DFT results

Q: What does DFT (PBEsol) give for intermetallic ZrCo₇ (space group P6̄m2, no. 187)?
A: The softest optical mode frequency at q = 0 (negative if unstable) is 99.57 1/cm.